Simulation summary

Calculations on the reaction Ti(CH$_{3}$)Cl$_{3}$(g) + Si$_{2}$Cl$_{6}$(g) → Ti(SiCl$_{3}$)(CH$_{3}$)Cl$_{2}$(g) + SiCl$_{4}$(g) with r2SCAN-D4//ωB97X-D3(BJ) (remark: not checked against measurements) yield a Δ$_{r}$H(298 K) of 97.7 kJ/mol.
Calculations on the transition state for the gas-phase ligand-exchange reaction W(CH$_{3}$)$_{6}$ + Si$_{2}$H$_{6}$ → WH(CH$_{3}$)$_{5}$ + CH$_{3}$SiH$_{2}$SiH$_{3}$ (singlet path) with ωB97X-D3(BJ) yield a r_Si–C (forming bond) of 2.00 angstrom and a Mayer bond order between the bond-forming Si and C atoms of 0.81.
With r2SCAN-D4/SMD//B3LYP-D4, we obtain for the aqueous cleavage of the Y-O bond of Y(OH)2(H2O)-OY(OH)2(H2O) (a cluster model of Y2O3) by H3PO4 (3 further explicit waters, etchant at 1 mol/L, a path on which the metal first binds the new group) (remark: this method missed its lab check; includes the metal's uptake of water; the metal may hold too few waters; forms with a further bridge, which can be much lower, were left out) a G(reactant complex) − G(separated reactants) at 25 °C of -144.2 kJ/mol, a G(first intermediate) − G(separated reactants) at 25 °C (intermediate with the bond intact and a new non-water group on the metal) of -170.9 kJ/mol and a ΔG$_{PC}$ relative to isolated reactants (T = 25 °C) of -151.9 kJ/mol.
With transition-state theory on r2SCAN+rVV10, we obtain for an isolated Na atom on the clean (101) surface of anatase-phase TiO$_{2}$ (remark: this method missed its lab check on barriers) a hopping rate per path in the easiest direction at 25 °C of 160 s⁻¹, a hopping rate per path in the easiest direction at 100 °C of 20000 s⁻¹, a hopping rate per path in the easiest direction at 250 °C of 4.7e+06 s⁻¹ and a hopping rate per path in the easiest direction at 400 °C of 9.7e+07 s⁻¹.
Calculations on the reaction Ga* + 3 F* + 2 Zn(C2H5)2(g) → GaF(C2H5)2(g) + 2 ZnF(C2H5)(g) at the added Ga atom (originally bonded to 6 F) on GaF3(01-12) with one added GaF3 unit (2.01 nm² cell) with ωB97M-V//r2SCAN+rVV10 (remark: r2SCAN+rVV10 missed its lab check on which materials etch) yield an overall reaction energy per removed atom of 1.91 eV.
Calculations on InGaZnO4 (R3m) with Tl on 6.25% of the Zn sites (7.7×10²⁰ cm⁻³) (crystal with Ga and Zn in separate layers, periodic array of neutral dopants, at the undoped r2SCAN lattice, no spin-orbit coupling) with LAK on r2SCAN geometries (remark: the same calculation in HSE06 missed its lab check; the mass is rough, as the band is strongly mixed) yield an electron conductivity effective mass of 0.449 m0 and an unscreened plasma frequency of 1.53 eV.
Calculations on interstitial nitrogen ($\mathrm{N_{i}}$) in sphalerite (zinc monosulfide) with r2SCAN with HSE06 band edges (remark: a lower state may be missing) yield a ZPL position for electron capture by a center of charge +1 of 2.18 eV, a relaxation energy for electron capture in charge state +1 of 0.61 eV, an average phonon energy for electron capture in charge state +1 of 61 meV, a configuration-coordinate crossing-point barrier for electron capture by the +1 charge state of 1.00 eV and a PL band width W(300 K) for electron capture by the +1 state of 0.50 eV.
With rev-vdW-DF2, we obtain for the band of the symmetric Ru-C stretch of C bonded to O and Ru (mixed with the skeletal bend at CH bonded to two C and Ru; skeletal bend at C bonded to O and Ru; one mode per cell) at the reacting site after the step Ru(chd)(CO)3 → Ru(chd)(CO)2* + CO (chd = 1,3-cyclohexadiene) on (101) surface of α-cristobalite SiO$_{2}$ with 4.9 Q³ silanols/nm² (1.6 nm² cell) (remark: the product may have lower forms) an average length of the stretching bonds of 1.874 angstrom.
Calculations on a single H-for-Ir substitution 0.6 Å under the terminating Si plane of IrSi(011) (axes b < a < c, H sits at the side of the vacancy, whose formation is included) with rev-vdW-DF2 (remark: this method missed its lab check on pure metals; metastable, as the impurity lies lower away from the site) yield a ΔE$_{sub}$ for H replacing Ir, gas-phase ½ H$_{2}$ and solid Ir references of 1.57 eV and an energy of the impurity at this site relative to the same kind of site 3.5 Å deep (negative means more stable here) of 0.05 eV.
Calculations on sphalerite-structure GaN:(Be,Zr) with 25 at.% Be and 25 at.% Zr relative to all cations (stress-free, one quasi-random Ga24Be12Zr12N48 cell) with DFT-LDA (remark: not checked against measurements) yield an energy difference from the wurtzite phase, E − E$_{wurtzite}$ of 81.3 meV per formula unit.
Calculations on an In atom (bonded to 5 O at 2.05 to 2.18 Å) in amorphous InGaZnO_x (In/Ga/Zn molar ratio 2/1/3) (defect-free, quenched sample 7) with r2SCAN with semicore states (remark: such values missed their lab check, which had only other elements; a learned potential made the glass) yield a ¹¹⁵In NQCC (C_Q) of 167 MHz.
With RPBE//r2SCAN+rVV10, we obtain for the reaction 1/2 O2(g) → O(surface) on H-capped Ge(110) (H:Ge = 1:1 in the top layer) carrying 0.7 adsorbed O per nm² (1.36 nm² cell) (remark: r2SCAN+rVV10 missed its lab check on metals) an integral reaction energy at this coverage, averaged from zero coverage of -2.27 eV.